cubic TlAlO2 (Fd-3m, #227) by HSE06 hybrid DFT => calculated band gap 3.43 eV
tetragonal Cu4SnS4 (I-42m, #121) by r2SCAN+rVV10 => density 5.09 g/cm³, cohesive energy 3.74 eV/atom, states at Fermi level 0.124 per eV per atom [lab value: Cu4SnS4 (β, orthorhombic, Pnma): density = 5.05 g/cm³]
orthorhombic CaH2 by r2SCAN+rVV10 => energy of formation -0.70 eV per atom [lab value: formation enthalpy = -46.6 kcal/mol (orthorhombic)]
monoclinic TlSbS2 (C2/c, #15) by DFT (PBE) => density-of-states mass of the holes 1.083 mₑ, holes' distance to the next band at their edge 0.03 eV
tetragonal scheelite BiVO4 (I41/a) by HSE06 hybrid DFT => calculated band gap 3.24 eV
triclinic Tl3AsTe3 (P1, #1) by r2SCAN meta-GGA => electronic permittivity 15.70
tetragonal CaPtSi3 (I4mm, #107) by r2SCAN meta-GGA => resistivity at 300 K of a square wire 8 nm wide in r2SCAN 38.9 μΩ cm
hexagonal K2Ga3Se4 (P-6m2, #187) by r2SCAN+rVV10 => energy of formation -0.94 eV per atom